Simulation summary

- Al5P3NSb in R3m, #160: r²SCAN wavenumber of the lowest-lying optical phonon at the Brillouin zone centre (negative if imaginary) 51.31 cm-1